First-principles data

Mg<sub>2</sub>AgGaSe<sub>3</sub>S (space group Cm, no. 8) was studied in DFT-HSE06, where its average distance d<sub>avg</sub> from S to the 4 nearest atoms equals 2.448 Å and its average distance d<sub>avg</sub> from Se to the 4 nearest atoms equals 2.557 Å.